Computed values

Formula; Symmetry; System; Theory; Remark; Result
B19 WIr; Pmma; +0.75% biaxial strain in the (100) plane; HSE06; without LO-TO splitting; highest zone-center phonon frequency 182 cm-1
Mg₇S₂Se₂Te₃; C2/m; -; r²SCAN; -; formation energy -1.27 eV/atom
NaAg₄I₅; I4/mmm; -; PBEsol; -; formation energy -0.51 eV/atom
MnFePdGa; F4̄3m; -; HSE06; -; "density of states within about 0.2 eV of the Fermi level 0.853 states/eV per atom; spin polarisation near the Fermi level -68.89 %; largest spin moment on one atom 4.193 μB"
Ga₅As₄Sb; R3m; -; r²SCAN; -; formation energy -0.39 eV/atom
Ti₃ReNi₂; P4/mmm; +1.5% uniaxial strain along [100]; PBEsol; -; lowest optical phonon at the zone centre (negative if imaginary) 98.79 cm⁻¹
TaV₂ Laves phase; Fd3̄m; -1.6% biaxial strain in the (111) plane; HSE06; -; lowest optical phonon at the zone centre (negative if imaginary) 135.5 cm⁻¹
RuAgZn₂; P4/mmm; -; LDA; -; volume 13.5 Å³/atom